At the BEEF-vdW level, a neutral palladium antisite on the platinum site in TaRuPtPd intermetallic (space group Pmmm) (supercell size: 32 atoms, reference: pure elements) (remark: doubtful: it includes the strain energy of another functional's geometry) shows a ΔE_f of 0.49 eV.
According to PET-MAD-S 1.6 (machine-learned potential), a neutral sulfur antisite on the selenium site (site 2 of 2) in Pb5S2Se2Te (space group Cm) (supercell size: 30 atoms, reference: pure elements) has a ΔE_f of 0.00 eV.